Simulation summary

LDA run on Ga4Fe in Im-3m (remark: doubtful) finished: calculated energy band gap = 0.00 eV
HSE06@PBE run on SnGe3TeSe3 in Pm, +0.8% biaxial strain in the (001) plane finished: calculated energy band gap = 1.13 eV
HSE06@PBE run on AlGaN2 in P3m1, P3m1 order with 38% unlike pairs finished: calculated energy band gap = 3.90 eV
PBE run on Pt3SSe5 in R3 finished: calculated energy band gap = 0.00 eV
revTPSS run on Al2Cu5Ni in R-3m, -3% biaxial strain in the (11-20) plane finished: calculated energy band gap = 0.00 eV
PBE run on BiNaF2Br2 in P4mm, -1% biaxial strain in the (001) plane finished: calculated energy band gap = 1.41 eV
GLLB-SC run on Ga3AlP4 in Amm2, -0.75% biaxial strain in the (001) plane finished: calculated energy band gap = 2.52 eV
SCAN run on Zn7MgTe8 in Pm finished: calculated energy band gap = 1.70 eV
r2SCAN run on LaYAl2O6 in P-3m1 finished: calculated energy band gap = 4.02 eV
r2SCAN run on ilmenite-type MnGeO3 in R-3, -3.6% uniaxial strain along [0001], other dimensions held finished: calculated energy band gap = 1.96 eV
SCAN run on TiHfO4 in Pmmm, +4.5% shear strain between [001] and [100] finished: calculated energy band gap = 2.26 eV [expt.: TiHfO4 (orthorhombic, Pbcn): optical gap = 3.42 eV (film, annealed, indirect allowed transition, XPS Hf:Ti 0.38:0.62, optical absorption)]
HSE06@PBE run on PbCl2-type SnCl2 finished: calculated energy band gap = 3.87 eV [expt.: band gap = 3.9 eV]
r2SCAN run on Sn3Si3P8 in P-6, at 2 GPa finished: calculated energy band gap = 0.00 eV
LDA run on AlScO3 in R32, -1.2% uniaxial strain along [0001] finished: calculated energy band gap = 4.19 eV
PBE+D3 run on Cd6SeTe5 in Cm finished: calculated energy band gap = 0.62 eV
HSE06@PBE run on Rh2O3(II)-type In2O3 finished: calculated energy band gap = 2.17 eV [expt.: In2O3 (cubic, Ia-3): band gap = 2.8 eV]